Computed values

LiLu2CuSe4 (P2/m)
functional: r2SCAN+rVV10
calculated smallest valence-to-conduction band separation at the same k-point: 1.62 eV

dizirconium carbide (R-3m), no spin
functional: r2SCAN+rVV10
density ρ: 6.26 g cm⁻³
energy of cohesion: 7.29 eV per atom
Fermi-level density of states: 0.525 per eV per atom

Tb6ThSe8 (C2/m), (111)-oriented surface
functional: r²SCAN
DFT-r2SCAN adsorption energy of atomic hydrogen: -0.29 eV

BiO2 (F-43m)
functional: r²SCAN
bulk modulus K: 104 GPa

Si3O3N2 (Ima2), (110) surface
functional: r²SCAN
remark: may be polar
E_surf: 2.54 J/m^2

Mg6Zn5In2Sb2O18F2 (I-4)
functional: r²SCAN
bulk modulus K: 140 GPa

CaPd2Ga2 (P4/nmm)
functional: r²SCAN
net magnetization: 0.00 Bohr magnetons per atom

B7AsO12 (P3_1)
functional: r²SCAN
modulus of elasticity in shear: 38 GPa
modulus of elasticity in tension: 88 GPa

PdHg2 (P4/mmm)
functional: r²SCAN
density ρ: 12.61 g cm⁻³
energy above the convex hull of competing phases: -8 meV per atom
energy of cohesion: 1.86 eV per atom
Fermi-level density of states: 0.39 per eV per atom

Ti25Pd27Sn26 (R3)
functional: r²SCAN
cell volume per atom: 19.7 Å³ per atom

B4O3N2 (P31m)
functional: HSE06
calculated band-gap energy: 5.18 eV

NaSnSi3P4 (C2/m)
functional: r2SCAN+rVV10, with faces that a learned potential relaxed and DFT didn't
5 nm particle formation energy from slabs optimized with a machine learning potential rather than DFT: -0.184 eV per atom